Simulation summary

crystal; space group; theory; result
Sr₂Pb₃; P4/mbm; PBEsol + spin-orbit coupling; "intraband plasma frequency Ωp 3.0 eV; Fermi velocity vF (rms) 0.50 ×10⁶ m/s; density of states at the Fermi level for both spins 0.48 per eV per atom; electron–phonon mass-enhancement parameter λ 0.64; transport electron-phonon coupling constant 0.65; phonon energy at which the cumulative transport electron-phonon coupling reaches half its total 4.9 meV"
D03 Fe₃Co; Fm-3m; GGA-PBEsol; "plasma frequency of the majority-spin carriers 4.4 eV; majority-spin density of states at the Fermi level 0.40 per eV per atom; majority-spin electron–phonon coupling constant λ 0.11; majority-spin transport electron-phonon coupling constant 0.12; spin-resolved plasma frequency (minority channel) 2.6 eV; density of states at the Fermi energy in the minority spin channel 0.47 per eV per atom"
ZrPtGa; P-62c; PBEsol + spin-orbit coupling; "intraband plasma frequency Ωp 1.6 eV; Fermi velocity vF (rms) 0.22 ×10⁶ m/s; density of states at the Fermi level for both spins 0.33 per eV per atom; electron–phonon mass-enhancement parameter λ 0.36; transport electron-phonon coupling constant 0.37; phonon energy at which the cumulative transport electron-phonon coupling reaches half its total 13 meV"
LaYZn2Ge2; P63/mmc; r2SCAN meta-GGA; "intraband plasma frequency Ωp 2.3 eV; Fermi velocity vF (rms) 0.51 ×10⁶ m/s; logarithmic moment ωln of the Eliashberg function 15 meV; coupling-weighted RMS phonon energy 17 meV; λ⟨ω²⟩ 46 meV²; energy below which phonons contribute 50% of the EPC constant λ 16 meV"
LaIrIn5; P4/mmm; PBEsol + spin-orbit coupling; "plasma energy ħω_p along a 4.8 eV; c-axis plasma frequency 3.7 eV"
HfZrC₂; R-3m; r2SCAN meta-GGA; "plasma energy ħω_p along a 3.4 eV; c-axis plasma frequency 3.5 eV"
AlB2-type ScB2; P6/mmm; r2SCAN meta-GGA; "intraband plasma frequency Ωp 5.6 eV; Fermi velocity vF (rms) 0.65 ×10⁶ m/s; density of states at the Fermi level for both spins 0.28 per eV per atom; electron–phonon mass-enhancement parameter λ 0.32; transport electron-phonon coupling constant 0.36; phonon energy at which the cumulative transport electron-phonon coupling reaches half its total 58 meV"
LiRh₂Si₂; P4/mbm; r2SCAN meta-GGA; "plasma energy ħω_p along a 4.2 eV; c-axis plasma frequency 4.4 eV"
Pt3Te2; R32; r2SCAN meta-GGA; "intraband plasma frequency Ωp 3.8 eV; Fermi velocity vF (rms) 0.58 ×10⁶ m/s; logarithmic moment ωln of the Eliashberg function 11 meV; coupling-weighted RMS phonon energy 14 meV; λ⟨ω²⟩ 48 meV²; energy below which phonons contribute 50% of the EPC constant λ 11 meV"
La₂Ru₅Ga₉; I4/mmm; r2SCAN meta-GGA; "intraband plasma frequency Ωp 2.3 eV; Fermi velocity vF (rms) 0.36 ×10⁶ m/s; density of states at the Fermi level for both spins 0.26 per eV per atom; electron–phonon mass-enhancement parameter λ 0.22; transport electron-phonon coupling constant 0.22; phonon energy at which the cumulative transport electron-phonon coupling reaches half its total 17 meV"
Ca₂Ni₁₂As₇; P-6; GGA-PBEsol; "plasma energy ħω_p along a 1.8 eV; c-axis plasma frequency 3.5 eV"
TaW₇; Im-3m; r2SCAN meta-GGA; "intraband plasma frequency Ωp 7.0 eV; Fermi velocity vF (rms) 0.94 ×10⁶ m/s; density of states at the Fermi level for both spins 0.34 per eV per atom; electron–phonon mass-enhancement parameter λ 0.20; transport electron-phonon coupling constant 0.20; phonon energy at which the cumulative transport electron-phonon coupling reaches half its total 21 meV"
ZrTe4; P4/mcc; PBEsol + spin-orbit coupling; "intraband plasma frequency Ωp 2.2 eV; Fermi velocity vF (rms) 0.44 ×10⁶ m/s; density of states at the Fermi level for both spins 0.31 per eV per atom; electron–phonon mass-enhancement parameter λ 0.28; transport electron-phonon coupling constant 0.31; phonon energy at which the cumulative transport electron-phonon coupling reaches half its total 12 meV"
Mg₂RhAu; P4/mmm; r2SCAN meta-GGA; "intraband plasma frequency Ωp 5.4 eV; Fermi velocity vF (rms) 0.84 ×10⁶ m/s; density of states at the Fermi level for both spins 0.25 per eV per atom; electron–phonon mass-enhancement parameter λ 0.15; transport electron-phonon coupling constant 0.16; phonon energy at which the cumulative transport electron-phonon coupling reaches half its total 9.3 meV"
Sr₃Ca₂Al₉; R-3m; r2SCAN meta-GGA; "plasma energy ħω_p along a 3.9 eV; c-axis plasma frequency 1.4 eV"
η-AuSn4; Ccce; PBEsol + spin-orbit coupling; "plasma energy ħω_p along a 5.4 eV; Drude plasma frequency along b 5.1 eV; c-axis plasma frequency 5.1 eV"